First-principles data

Calculations on the band of the Hf-O stretch of O bonded to Hf and Zn (mixed with the Zn-O stretch of O bonded to Hf and Zn; Si-O stretch of OH bonded to Si; one mode per cell) at the reacting site after the step Zn-O-H* + HfCl4 → Zn-O-HfCl3* + HCl (earlier: ZnMe2 binds at O-H and loses Me as CH4, then H2O replaces the grafted group's Me with OH, releasing CH4) on (101) surface of α-cristobalite SiO2 with 4.9 Q³ silanols/nm² (1.6 nm² supercell) with DFT-PBEsol (remark: the product may have lower forms) yield a mean length of the stretching bonds of 1.856 Å.